Calculated properties

crystal  space group  system  method  remark  result
Ti2RuAl3  P63/mmc  (10-10) surface, 13.2 Å film  DFT-HSE06  -  theoretical energy gap 0.00 eV
Ag<sub>4</sub>HgGe<sub>2</sub>S<sub>7</sub>  Cc  Zn at the Ag position (site 4 of 4), on 1 of 8 sublattice sites  DFT-r2SCAN  -  ΔE<sub>sub</sub> -0.21 eV
ZrIrIn5  P4/mmm  neutral Zr-on-In antisite (12-fold site), 28-atom cell  DFT-r2SCAN  -  D(E) averaged from about 0.4 eV below to about 0.4 eV above E<sub>F</sub> 0.433 states/eV per atom
Sc4IrCu2In  R-3m  neutral Ir vacancy, 32-atom cell  DFT-PBEsol  -  D(E) averaged from about 0.4 eV below to about 0.4 eV above E<sub>F</sub> 0.741 states/eV per atom
Co<sub>2</sub>PtSi<sub>2</sub> (100)  P4/mbm  film 16.5 angstroms in thickness  DFT (LDA)  doubtful: it includes the strain energy of another functional's geometry  surface energy 2.41 J/m2
NbMoS<sub>3</sub>Se  P1  Cl at the Se position, on 1 of 6 sublattice sites  rev-vdW-DF2  doubtful: it includes the strain energy of another functional's geometry  ΔE<sub>sub</sub> -1.19 eV
Sc<sub>2</sub>Mn<sub>2</sub>FeCo<sub>3</sub>C<sub>2</sub>  Fmmm  -  PET-OMat-S (machine-learned potential)  -  mean atomic volume 11.4 A^3/atom
hexagonal LiO  P63/mmc  Pb substituting for Li (site 1 of 2), 1 in 36  DFT-r2SCAN  -  unit-cell parameter a 3.139 Å; c-axis lattice parameter 7.926 Å; ⟨d⟩ from the doped site to its 6 NNs 2.354 Å; relative change in volume per atom 6.160 %